Computed values

Co3Mn2S2 (R-3m), -1.5% biaxial strain in the (0001) plane / DFT (PBEsol) / ε_zz (z normal to the (0001) plane) 1.024 %
Pt2InP (Pmn21), +2% uniaxial strain along [001], other dimensions held / PET-OMAD-S (machine-learned potential) / elastic strain energy 5.086 meV per atom / σ (uniaxial, tension positive) 4.716 GPa
ordered Si₀.₇₅Sn₀.₂₅ (Fm3̄m) / GFN1-xTB (tight binding) / cell volume per atom 17 Å³ per atom
ordered W₀.₅Mo₀.₅S₂ (Pm), +2.25% isotropic strain within the (001) plane / PBE+D3(BJ) / directionally averaged hole effective mass (harmonic mean) 0.590 m_e / elastic strain energy 14.84 meV per atom / mean in-plane stress σ_∥ (positive = tensile) 6.074 GPa
PbGe₃Se₄ (Cm), +2% isotropic strain within the (010) plane / TPSS (remark: doubtful: the gap is so narrow that the bands may be crossed or inverted) / theoretical smallest direct gap 0.261 eV
α-cristobalite SiO₂ (P4₁2₁2) / DFT (PBEsol) / relative energy E_rel (reference: P3221 structure) -1.53 meV per atom
AlP (F4̄3m), constrained to the AlAs lattice / PBE+SOC / theoretical bandgap energy 1.8 eV [measured: unstrained AlP (F-43m): band gap 2.45 eV (300 K)]
ZrZnP (P6̄2m) / DFT (PBE) / cell volume per atom 16 Å³ per atom
Ga5PSb4 (R3m) / PBE+D3 / cell volume per atom 28 Å³ per atom
IrPdSi₂ (Pmm2) / DFT (PBE) (remark: without LO-TO splitting) / highest Γ-point phonon frequency 360 cm-1
KNaInHg (P4/nmm), constrained to the SrNaInHg lattice / PW91 / average DOS within approximately ±0.2 eV of the Fermi level 0.647 states/eV per atom
ordered Al₀.₂₅Ga₀.₇₅N (Cc) / HSE06@PBE / theoretical bandgap energy 3.8 eV [measured: Al0.25Ga0.75N (alloy): optical gap 4.2 eV (film, nanostructure, 10 K, approximate absorption edge, waveguide layer in GaN quantum dot heterostructure, photoluminescence excitation)]